Simulation summary

Q: What does GLLB-SC give for Pb5CdSe6 [C2/m]?
A: The calculated band gap is 1.52 eV.

Q: What does vdW-DF3-opt2 give for Ir4ScY3 [P4/mmm]?
A: The formation energy is -0.89 eV/atom.

Task: estimate the PBEsol result for Cs4OI2 [I4/mmm].
Answer: elastic constant C44 1.74 GPa, Poisson's ratio (Hill average) 0.331, longitudinal speed of sound in a polycrystal 2.007 km/s, transverse speed of sound in a polycrystal 1.009 km/s and elastic Debye temperature 94.36 K

Task: estimate the r2SCAN result for Ga2ZnZr [P4/mmm].
Answer: formation energy -0.53 eV/atom

Q: What does r2SCAN+D3(BJ) give for NS2O [P-1] (under an applied pressure of 2 GPa)?
A: The longest distance from O to its first shell of neighbours is 1.469 Å and the change in volume is -11.33 %.

Task: estimate the RS-DDH result for TiSn3O8 [C222].
Answer: calculated band gap 4.86 eV

Task: estimate the LDA (VWN) result for eta-Hf3N2 [R-3m].
Answer: density of states within about 0.2 eV of the Fermi level 0.331 states/eV per atom

Q: What does r2SCAN give for Ni5Si [Cmmm]?
A: The formation energy is -0.26 eV/atom.

Task: estimate the HISS+SOC result for CuAgPt [I4mm] (lattice parameters set to AuAgCu values).
Answer: density of states within about 0.2 eV of the Fermi level 0.283 states/eV per atom and mean Fermi velocity 10.80 10⁵ m/s

Q: What does LDA give for TeSe2 [C2] (-2.25% biaxial strain parallel to (010)) (remark: doubtful: it relaxed to a cell whose proportions differ from the given one's by over 8%)?
A: The energy relative to the unstrained cell is 8.583 meV/atom and the mean in-plane stress, positive in tension is -2.393 GPa.

Task: estimate the PBEsol result for NbFr2SeCl5 [I4mm].
Answer: formation energy -1.58 eV/atom

Task: estimate the r2SCAN result for ordered Ba1.5Sr0.5N2Br [P1] (remark: without LO-TO splitting).
Answer: highest zone-center phonon frequency 1278 cm-1